Simulation summary

compound, symmetry, case, theory, remark, result
a free-standing (101) film of 6 cation layers cut from tetragonal (P42/nmc) ZrO2, -, "indexed on a 3.6 × 3.6 × 5.2 Å cell, 1×2 cell, bare, doped with 1 Si for Zr per 91 Å² cell, dopants in the middle layers", one-shot HSE06 on r²SCAN+rVV10 orbitals and geometries, not checked against measurements, Si incorporation energy with uptake of α-cristobalite SiO2 and release of monoclinic ZrO2 1.053 eV per Si
"SiO2(101) (α-cristobalite, OSiMe3: 2.4 nm⁻², OH: 2.4 nm⁻²)", -, "C atom (in a molecule with no bond to the surface; bonded to 3 H and N; one of 8 alike) of intact adsorbed Zr(NMe2)4, coverage 0.61 per nm²", r²SCAN ΔSCF on r²SCAN+rVV10 geometries, not checked against measurements; one of several forms of this termination, "C 1s core-level binding-energy shift relative to C bonded to 3 H and N in gaseous Zr(NMe2)4, averaged over 8 such atoms -0.80 eV; initial-state part of the C 1s shift (relative to C bonded to 3 H and N in gaseous Zr(NMe2)4, a mean over 8 such atoms) -0.24 eV; relaxation (final-state) contribution to the C 1s core-level shift relative to C bonded to 3 H and N in gaseous Zr[N(CH3)2]4, mean over 8 such atoms -0.56 eV"
[La(C3H3O4)(H2O)8]²⁺ dissolved in water, -, "tricapped trigonal prismatic, singlet, ligand bound by 1 carboxyl O, protonated at carboxyl O; ligand, in any protonation state: malonate", B3LYP-D4/C-PCM with no outer waters, -, La–O(carboxyl) bond length 2.582 Å; min. La–water bond length 2.643 Å; longest La–OH2 bond length 2.682 Å
fluorinated wurtzite ZnO(10-10) with 11.9 F per nm², -, "surface Zn atom (bonded to 2 F and 2 O, and to O of the adsorbate; 1.0 Å below the adsorbate-free surface's top heavy atom) beside reacted hexafluoroacetylacetone (enol) (split into C5HF6O2 (on Zn) and H (on O)), coverage 0.75 per nm²", PBEsol ΔSCF on r²SCAN+rVV10 geometries, "its lab check passed, but had no case like this; the surface is metastable, as it has a lower form; its calibration, in a metal, may not carry over; other products may be lower", "Zn 2p3/2 core-level binding energy (CLBE, from the surface's pre-adsorption vacuum level, aligned to one measured peak) 1028.02 eV"
"amorphous multicomponent oxide with In, Ga and Zn cations in a mole ratio of 4:1:1", -, "O atom (bonded to 2 In and 1 Ga at 1.84 to 2.06 Å), defect-free, quenched sample 6", r2SCAN, such values missed their lab check; a learned potential made the glass, C_Q (e²qQ/h) of ¹⁷O 5.28 MHz; η (EFG) 0.25
4H-SiC, P63mc, "complex formed by Ga substituting for Si and Mg substituting for Si, 4H polytype, charge 0, Cs symmetry, local vibrational mode: the highest of 3, mostly of atoms other than the defect's Mg, in a phonon gap", r2SCAN, "its lab check passed, but had no case like this", "²⁴Mg → ²⁶Mg isotope shift of the harmonic frequency (defect Mg atom substituted) -1.3 cm-1; Δν_harm (¹²C→¹³C, one C at 2.10 Å from defect Mg) -14.0 cm-1"
CF2 adsorbed on As-S dimer-terminated GaAs(100)-(2×2), -, "coverage 0.78 per nm², intact", RPBE-D3//r²SCAN+rVV10, "not checked against measurements; at best metastable, as a reacted form is lower in r2SCAN+rVV10; a bond of the surface opens", adsorption energy E_ads (negative = exothermic) -1.25 eV
hydrolytic cleavage of the silicon–oxygen bond of the SiO2 model compound Si(OH)F2-OSiH3 by H2O in an aqueous medium, -, "2 further explicit waters, in pure water, associative path", r²SCAN-D4/SMD//B3LYP-D4, this method missed its lab check, "Gibbs energy change ΔG for forming the prereaction complex from the separated reactants at 25 °C 4.5 kJ/mol; ΔG at 25 °C from the separated reactants to the first transition state (Si–O bond formation with hydrogen transfer) 49.3 kJ/mol; Gibbs energy change from the separated reactants to the first intermediate (adduct) at 25 °C 23.9 kJ/mol; free energy of the hydrogen-transfer transition state TS2 with respect to the isolated reactants at 25 °C 29.3 kJ/mol; relative Gibbs energy of the adduct INT2 (25 °C, separated reactants as zero) 30.9 kJ/mol; G(TS3, Si-O breaking) − ΣG(isolated reactants) at 25 °C 38.1 kJ/mol"